Computed values

Within TM, hexagonal Cu₂Au₃Ba [P6/mmm] is found to have a density of states N(E) averaged over approximately EF ± 0.2 eV of 0.470 states/eV per atom.
TaFeIrNi [Pmmm] was studied in vdW-DF-C09, where its net magnetization equals 0.40 Bohr magnetons per atom.